Formula & Case & Theory & Remark & Result \\
\hline
A-lanthanum(III) oxide & pair made of zirconium at the lanthanum position and a vacant oxygen site, O site, CN = 4 (La), d_avg = 2.39 Å, ~C_3v, Q = +2, S = 1/2 & HSE06 hybrid DFT & - & net unpaired spin on all lanthanum atoms combined 0.65 electrons; net unpaired spin on all oxygen atoms combined 0.30 electrons; net unpaired spin on all zirconium atoms combined 0.05 electrons \\
zircon-type ZrSiO4 & lanthanum at the zirconium position, Q = +1, S = 1, ~C1 & r2SCAN on HSE06 geometries & the defect's images may have set the spin's place & net unpaired spin on all lanthanum atoms combined 0.01 electrons; net unpaired spin on all oxygen atoms combined 2.06 electrons; net unpaired spin on all silicon atoms combined -0.03 electrons; net unpaired spin on all zirconium atoms combined -0.05 electrons \\